{"compound": "S in fcc Ag at the Σ = 11 symmetric tilt boundary, GB plane (113), rotation axis [11̄0]", "system": "1 solute atom per 0.70 nm²", "method": "r2SCAN", "remark": "this method missed its lab check", "min E_seg vs. substitutional solute in bulk Ag (E_seg < 0: segregation favored) [eV]": -0.09}